Simulation summary

* tetragonal lead titanium oxide [No. 99], lithium atom occupying a lead lattice site (LiPb): r2SCAN meta-GGA Bader charge of the Li atom (defect charge -1) 0.91 e